Task: estimate the r2SCAN result for N substituting for O in a sheet of TeO3 (1 in 24).
Answer: total spin moment per cell 1 Bohr magnetons and highest spin moment of any atom 0.802 Bohr magnetons